Computed values

| formula | system | theory | remark | result |
|---|---|---|---|---|
| pristine W(110) | reaction HfCp(NMe2)3 → C11H22HfN3* + H* (by C-H scission; HfCp(NMe2)3 = (cyclopentadienyl)tris(dimethylamido)hafnium) at a full inhibitor layer of pyridine (bound by pyridine → C5H4N* + ½ H2; 4.7 per nm²), less one molecule per cell,, 1.48 nm² cell | optB88-vdW//r²SCAN+rVV10 | not checked against measurements; the inhibitors move aside, over an unknown barrier | apparent barrier (transition state vs. separated reactants) 0.22 eV; transition-state energy relative to the adsorbed state 1.36 eV; increase in TS energy caused by the inhibitor, relative to the uninhibited surface, each at its best site 2.74 eV |
| bare Cu(111) | reaction [C4H9S]* + MoCl5 → Cl* + [C4H9S]MoCl4 at a full inhibitor layer of butanethiol (bound by BuSH → C4H9S* + ½ H2; 6.1 per nm²), less one molecule per cell,, 1.48 nm² cell | optB88-vdW//r²SCAN+rVV10 | not checked against measurements; the top may be a constrained point on the way into the layer | apparent barrier (transition state vs. separated reactants) -1.14 eV |
| a-Al2O3 slab with 7.2 surface OH per nm² | reaction [C2F3O2]* + MoO2Cl2 → Cl* + [C2F3O2]MoO2Cl* at a full inhibitor layer of CF3COOH (bound by CF3COOH + OH* → C2O2F3* + H2O; 3.6 per nm²), 1.11 nm² cell | ωB97M-V//r²SCAN+rVV10 | not checked against measurements; one patch of a glass that a learned potential made; the slab has a lower form | apparent barrier (transition state vs. separated reactants) 0.59 eV; transition-state energy relative to the adsorbed state 1.37 eV |
| SiOCH model surface of methylated a-SiO2 (2.8 Si-CH3/nm², 1.4 OH/nm²) | reaction O-H* + CoCp2 → O-Co(C5H5)* + CpH (CoCp2 = bis(cyclopentadienyl)cobalt) at a full inhibitor layer of (dimethylamino)trimethylsilane (bound by SiMe3(NMe2) + H* → SiC3H9* + C2H7N; 0.7 per nm²), 1.45 nm² cell | r²SCAN+rVV10 | not checked against measurements; one patch of a glass that a learned potential made; the slab may have a lower form | apparent barrier (transition state vs. separated reactants) 1.05 eV; transition-state energy relative to the adsorbed state 1.65 eV; increase in TS energy caused by the inhibitor, relative to the uninhibited surface, each at its best site 0.55 eV; reaction energy from the separated reactants to the adsorbed products 0.20 eV; energy of the separated products relative to the separated reactants 1.46 eV |
| amorphous Si3N4 with 4.3 NH2 and 4.3 NH per nm² | reaction N-H* + Hf(MeCp)2Me(OMe) → N-Hf(MeCp)2Me* + MeOH (Hf(MeCp)2Me(OMe) = methoxo(methyl)bis(methylcyclopentadienyl)hafnium) at a full inhibitor layer of acetic acid (bound by AcOH + NH2* → C2H3O2* + NH3; 4.3 per nm²), less one molecule per cell,, 1.16 nm² cell | optB88-vdW//r²SCAN+rVV10 | not checked against measurements; a spectator ligand has slipped on or left its metal; its edge-sharing tetrahedra may be unusually reactive; one patch of a glass that a learned potential made; the slab has a lower form | apparent barrier (transition state vs. separated reactants) 1.13 eV; transition-state energy relative to the adsorbed state 2.47 eV; increase in TS energy caused by the inhibitor, relative to the uninhibited surface, each at its best site 1.37 eV; reaction energy from the separated reactants to the adsorbed products 0.82 eV; energy of the separated products relative to the separated reactants 1.26 eV |
| bare Ru(0001) | reaction HfCp(NMe2)3 → Hf(C5H5)(NMe2)2* + NMe2* (HfCp(NMe2)3 = (cyclopentadienyl)tris(dimethylamido)hafnium) at a full inhibitor layer of iodoethane (bound by EtI → C2H4* + I* + ½ H2; 2.5 per nm²), 1.57 nm² cell | r²SCAN+rVV10 | not checked against measurements; from a constrained structure, not a true saddle; the inhibitors move aside, over an unknown barrier | apparent barrier (transition state vs. separated reactants) 1.73 eV; transition-state energy relative to the adsorbed state 2.67 eV; increase in TS energy caused by the inhibitor, relative to the uninhibited surface, each at its best site 4.21 eV |
| a-HfO2 slab with 6.7 surface OH per nm² | reaction O-H* + HfCl4 → O-HfCl3* + HCl at a full inhibitor layer of 2,2,6,6-tetramethyl-3,5-heptanedione (enol) (bound by Hthd + OH* → C11H19O2* + H2O; 1.7 per nm²), less one molecule per cell,, 1.19 nm² cell | optB88-vdW//r²SCAN+rVV10 | not checked against measurements; an unconfirmed saddle; one patch of a glass that a learned potential made | apparent barrier (transition state vs. separated reactants) -1.92 eV; transition-state energy relative to the adsorbed state 0.57 eV; increase in TS energy caused by the inhibitor, relative to the uninhibited surface, each at its best site -0.43 eV |
| pristine Mo(110) | reaction Ru(EtCp)2 → Ru(EtCp)* + EtCp* (Ru(EtCp)2 = bis(ethylcyclopentadienyl)ruthenium) at a full inhibitor layer of ethanol (bound by EtOH → C2H5O* + ½ H2; 5.9 per nm²), less one molecule per cell,, 1.54 nm² cell | rev-vdW-DF2//r²SCAN+rVV10 | not checked against measurements; a spectator ligand has slipped on or left its metal; from a constrained structure, not a true saddle; the reference layer relaxed to a lower form; the top may be a constrained point on the way into the layer | apparent barrier (transition state vs. separated reactants) 1.89 eV; transition-state energy relative to the adsorbed state 2.48 eV; increase in TS energy caused by the inhibitor, relative to the uninhibited surface, each at its best site 4.06 eV |
| a-Ta2O5 slab with 4.7 surface OH per nm² | reaction O-H* + HfCl4 → O-HfCl3* + HCl at a full inhibitor layer of aniline (bound by aniline + OH* → C6H6N* + H2O; 3.9 per nm²), less one molecule per cell,, 1.27 nm² cell | HSE06-D3(BJ)//r²SCAN+rVV10 | not checked against measurements; one patch of a glass that a learned potential made; the slab has a lower form | apparent barrier (transition state vs. separated reactants) -0.32 eV; transition-state energy relative to the adsorbed state 0.94 eV; increase in TS energy caused by the inhibitor, relative to the uninhibited surface, each at its best site 1.24 eV; reaction energy from the separated reactants to the adsorbed products -0.77 eV; energy of the separated products relative to the separated reactants -0.60 eV |
| clean TiN(100) | reaction Ru(C6H6)(chd) → Ru(chd)* + C6H6* (Ru(C6H6)(chd) = (benzene)(1,3-cyclohexadiene)ruthenium) at a full inhibitor layer of acetylacetone (enol) (bound by Hacac → C5H7O2* + ½ H2; 3.4 per nm²), less one molecule per cell,, 1.78 nm² cell | rev-vdW-DF2//r²SCAN+rVV10 | not checked against measurements; from a constrained structure, not a true saddle | apparent barrier (transition state vs. separated reactants) 1.19 eV; increase in TS energy caused by the inhibitor, relative to the uninhibited surface, each at its best site 1.88 eV |